First-principles data

We ran r2SCAN+U on iron(III) tantalate (FeTaO$_{4}$) [I4$_{1}$md, no. 109] and found that its magnetic moment per atom is 0.00 μ_B/atom.